Calculations on SiGe [P3m1] (+3% biaxial strain in the (0001) plane) with GFN1-xTB (tight binding) yield an energy relative to the unstrained structure of 19.19 meV per atom and a ⟨σ_∥⟩ (tension positive) of 4.152 GPa. With PET-OMat-S (machine-learned potential), we obtain for anhydrite (anhydrous calcium sulfate) [Cmcm] (+1.6% [100] uniaxial strain, lateral dimensions fixed) an energy relative to the unstrained structure of 1.068 meV per atom and a σ (uniaxial, tension positive) of 1.580 GPa. With N12, we obtain for half-Heusler ZrRuTe (+1.6% strain applied along the [111] axis) an energy relative to the unstrained structure of 2.791 meV per atom and a σ (uniaxial, tension positive) of 2.843 GPa. Calculations on barium orthovanadate [R-3m] (-0.75% strain applied along the [1-100] axis) with PBEsol yield an energy relative to the unstrained structure of 0.217 meV per atom and a σ (uniaxial, tension positive) of -0.600 GPa. With MACE-MPA-0 (machine-learned potential), we obtain for Al1 N3 Sc2 [I4/mmm] ((001) plane strained biaxially by +2%, remaining dimensions unchanged) an energy relative to the unstrained structure of 11.24 meV per atom and a ⟨σ_∥⟩ (tension positive) of 7.936 GPa. Calculations on MgZnO2 [P-4m2] (+2% biaxial strain in the (001) plane) with vdW-DF-C09 yield an energy relative to the unstrained structure of 1.722 meV per atom and a ⟨σ_∥⟩ (tension positive) of 1.291 GPa. Calculations on Se2 Te1 Zn3 [Imm2] ((001) plane strained biaxially by +3%, remaining dimensions unchanged) with SevenNet-l3i5+D3(BJ) (machine-learned potential) yield an energy relative to the unstrained structure of 15.97 meV per atom and a ⟨σ_∥⟩ (tension positive) of 3.265 GPa. Calculations on ordered Ba0.25Ca0.75Ge2 [R32] (-1.5% strain applied along the [0001] axis) with HISS yield an energy relative to the unstrained structure of 1.656 meV per atom and a σ (uniaxial, tension positive) of -1.422 GPa. Calculations on Co1 In2 Sc3 [P4/mmm] ((110) plane strained biaxially by +2.4%, remaining dimensions unchanged) with BEEF-vdW (remark: doubtful) yield an energy relative to the unstrained structure of 11.80 meV per atom. With r2SCAN, we obtain for ordered TlCd0.5Zn0.5F3 [P4/mmm] (biaxial ε_∥ = -1.2%, (001) plane) an energy relative to the unstrained structure of 2.015 meV per atom and a ⟨σ_∥⟩ (tension positive) of -1.762 GPa. Calculations on Cs2Sr2PBi [P4mm] (-1.5% biaxial strain in the (100) plane) with SevenNet-l3i5 (machine-learned potential) yield an energy relative to the unstrained structure of 2.392 meV per atom and a ⟨σ_∥⟩ (tension positive) of -0.568 GPa. With GFN1-xTB (tight binding), we obtain for zinc gallium oxide spinel (-0.5% strain applied along the [111] axis) an energy relative to the unstrained structure of 0.117 meV per atom and a σ (uniaxial, tension positive) of -0.646 GPa. With r2SCAN+SOC, we obtain for Al1 Ir1 Li2 O4 [P2/m] (biaxial ε_∥ = -2%, (100) plane) an energy relative to the unstrained structure of 9.632 meV per atom and a ⟨σ_∥⟩ (tension positive) of -8.822 GPa. With rev-vdW-DF2, we obtain for indium(II) telluride [R3m] ((0001) plane strained biaxially by -4.5%, remaining dimensions unchanged) an energy relative to the unstrained structure of 34.49 meV per atom and a ⟨σ_∥⟩ (tension positive) of -3.645 GPa. Calculations on B1 S3 Y1 [C2/m] (biaxial ε_∥ = +0.75%, (001) plane) with PBEsol yield an energy relative to the unstrained structure of 0.815 meV per atom and a ⟨σ_∥⟩ (tension positive) of 0.994 GPa. Calculations on alpha-rhombohedral elemental boron ((0001) plane strained biaxially by +2.4%, remaining dimensions unchanged) with r2SCAN yield an energy relative to the unstrained structure of 13.91 meV per atom and a ⟨σ_∥⟩ (tension positive) of 12.07 GPa.